Simulation summary

crystal	space group	method	Os 5d PDOS per atom integrated over occupied states	normalized first moment of the occupied Os 5d projected density of states about the VBM [eV]	O 2p PDOS per atom integrated over occupied states	normalized first moment of the occupied O 2p projected density of states about the VBM [eV]
OsFr$_4$O$_6$	R$\bar{3}$c	DFT (r2SCAN)	4.7	-4.95	4.9	-1.67